Calculated properties

[Boltzmann equation in r2SCAN] YNb₃S₆ (Cm), temperature: 300: mean lattice thermal conductivity at 300 K by the Boltzmann equation in r2SCAN = 11.76 W/(m K), share of the lattice thermal conductivity that is tunnelling between modes at 300 K by the Boltzmann equation in r2SCAN = 1 %
[Boltzmann equation in r2SCAN] CsLaZr₂O₆ (Pmc2₁), temperature: 300: mean lattice thermal conductivity at 300 K by the Boltzmann equation in r2SCAN = 2.17 W/(m K), lattice thermal conductivity in its worst direction at 300 K by the Boltzmann equation in r2SCAN = 1.67 W/(m K), ratio of the best direction's lattice thermal conductivity to the worst's at 300 K by the Boltzmann equation in r2SCAN = 1.56, mean width of the phonons, as a share of their frequency, at 300 K by the Boltzmann equation in r2SCAN = 5.2 %, share of the lattice thermal conductivity that is tunnelling between modes at 300 K by the Boltzmann equation in r2SCAN = 30 %
[Boltzmann equation in r2SCAN] BaAl2Si2O8 (P-3c1), temperature: 300: mean lattice thermal conductivity at 300 K by the Boltzmann equation in r2SCAN = 4.00 W/(m K), lattice thermal conductivity in its worst direction at 300 K by the Boltzmann equation in r2SCAN = 1.86 W/(m K), ratio of the best direction's lattice thermal conductivity to the worst's at 300 K by the Boltzmann equation in r2SCAN = 2.72, mean width of the phonons, as a share of their frequency, at 300 K by the Boltzmann equation in r2SCAN = 2.0 %, share of the lattice thermal conductivity that is tunnelling between modes at 300 K by the Boltzmann equation in r2SCAN = 9 %; vs measured: BaAl2Si2O8 (celsian, C2/c): thermal conductivity 3.25 W/(m K) (298 K)
[Boltzmann equation in r2SCAN] Tl6UO12 (R-3), temperature: 300: mean lattice thermal conductivity at 300 K by the Boltzmann equation in r2SCAN = 2.42 W/(m K), lattice thermal conductivity in its worst direction at 300 K by the Boltzmann equation in r2SCAN = 2.22 W/(m K), ratio of the best direction's lattice thermal conductivity to the worst's at 300 K by the Boltzmann equation in r2SCAN = 1.27
[Boltzmann equation in r2SCAN+D4] LuSCl (Pmmn), temperature: 300: mean lattice thermal conductivity at 300 K by the Boltzmann equation in r2SCAN = 6.76 W/(m K), lattice thermal conductivity in its worst direction at 300 K by the Boltzmann equation in r2SCAN = 0.82 W/(m K), ratio of the best direction's lattice thermal conductivity to the worst's at 300 K by the Boltzmann equation in r2SCAN = 13.71, mean width of the phonons, as a share of their frequency, at 300 K by the Boltzmann equation in r2SCAN = 1.4 %, share of the lattice thermal conductivity that is tunnelling between modes at 300 K by the Boltzmann equation in r2SCAN = 1 %
[Boltzmann equation in r2SCAN] zircon-type YAsO₄ (I4₁/amd), temperature: 300, grain: 20: mean lattice thermal conductivity at 300 K by the Boltzmann equation in r2SCAN = 13.39 W/(m K), lattice thermal conductivity in its worst direction at 300 K by the Boltzmann equation in r2SCAN = 11.13 W/(m K), ratio of the best direction's lattice thermal conductivity to the worst's at 300 K by the Boltzmann equation in r2SCAN = 1.61, mean width of the phonons, as a share of their frequency, at 300 K by the Boltzmann equation in r2SCAN = 1.2 %, share of the lattice thermal conductivity that is tunnelling between modes at 300 K by the Boltzmann equation in r2SCAN = 3 %, lattice thermal conductivity in r2SCAN at 300 K in grains of 20 nm = 5.5 W/(m K)
[Boltzmann equation in r2SCAN+rVV10] Cs₂Zn₁₀P₃I₁₃ (Cm), temperature: 300: mean lattice thermal conductivity at 300 K by the Boltzmann equation in r2SCAN = 0.37 W/(m K), lattice thermal conductivity in its worst direction at 300 K by the Boltzmann equation in r2SCAN = 0.34 W/(m K), ratio of the best direction's lattice thermal conductivity to the worst's at 300 K by the Boltzmann equation in r2SCAN = 1.15, mean width of the phonons, as a share of their frequency, in r2SCAN with dispersion forces at 300 K = 3.7 %, share of the lattice thermal conductivity that is tunnelling between modes in r2SCAN with dispersion forces at 300 K = 37 %
[Boltzmann equation in r2SCAN] AgO (I4₁/a): mean lattice thermal conductivity at 300 K by the Boltzmann equation in r2SCAN = 3.42 W/(m K)
[Boltzmann equation in r2SCAN] Tl2Cu2ZrSe4 (C2/m), temperature: 300: mean lattice thermal conductivity at 300 K by the Boltzmann equation in r2SCAN = 0.68 W/(m K)
[Boltzmann equation in r2SCAN+rVV10] BaLuCuS3 (Cmcm), temperature: 300: mean lattice thermal conductivity at 300 K by the Boltzmann equation in r2SCAN = 3.65 W/(m K), share of the lattice thermal conductivity that is tunnelling between modes at 300 K by the Boltzmann equation in r2SCAN = 3 %
[Boltzmann equation in r2SCAN+rVV10] SrB2S4 (I422), temperature: 300: mean lattice thermal conductivity at 300 K by the Boltzmann equation in r2SCAN = 10.55 W/(m K)
[Boltzmann equation in r2SCAN] Na₃AgO₂ (Ibam): mean lattice thermal conductivity at 300 K by the Boltzmann equation in r2SCAN = 4.32 W/(m K)
[Boltzmann equation in r2SCAN] Sr₂CaTeO₆ (P2₁/c): mean lattice thermal conductivity at 300 K by the Boltzmann equation in r2SCAN = 2.74 W/(m K)
[Boltzmann equation in r2SCAN+D4] TaNbSe₂Cl₂ (P3m1), temperature: 300: mean lattice thermal conductivity at 300 K by the Boltzmann equation in r2SCAN = 32.77 W/(m K), lattice thermal conductivity in its worst direction at 300 K by the Boltzmann equation in r2SCAN = 0.66 W/(m K), share of the lattice thermal conductivity that is tunnelling between modes at 300 K by the Boltzmann equation in r2SCAN = 0.0 %
[Boltzmann equation in r2SCAN] delafossite LaCuO₂, temperature: 300, grain: 20: mean lattice thermal conductivity at 300 K by the Boltzmann equation in r2SCAN = 15.41 W/(m K), lattice thermal conductivity in its worst direction at 300 K by the Boltzmann equation in r2SCAN = 12.66 W/(m K), ratio of the best direction's lattice thermal conductivity to the worst's at 300 K by the Boltzmann equation in r2SCAN = 1.65, mean width of the phonons, as a share of their frequency, at 300 K by the Boltzmann equation in r2SCAN = 2.6 %, share of the lattice thermal conductivity that is tunnelling between modes at 300 K by the Boltzmann equation in r2SCAN = 1 %, lattice thermal conductivity in r2SCAN at 300 K in grains of 20 nm = 3.6 W/(m K)
[Boltzmann equation in r2SCAN] Föppl-structure Li₂O₂, temperature: 300, grain: 5: mean lattice thermal conductivity at 300 K by the Boltzmann equation in r2SCAN = 6.73 W/(m K), lattice thermal conductivity in its worst direction at 300 K by the Boltzmann equation in r2SCAN = 5.65 W/(m K), ratio of the best direction's lattice thermal conductivity to the worst's at 300 K by the Boltzmann equation in r2SCAN = 1.29, mean width of the phonons, as a share of their frequency, at 300 K by the Boltzmann equation in r2SCAN = 4.0 %, share of the lattice thermal conductivity that is tunnelling between modes at 300 K by the Boltzmann equation in r2SCAN = 8 %, mean lattice thermal conductivity in grains of 5 nm at 300 K by the Boltzmann equation in r2SCAN = 3.37 W/(m K)